Calculations on Al₃₁Os (Pm3̄m) with r2SCAN yield an enthalpy of formation of 0.0 eV per atom.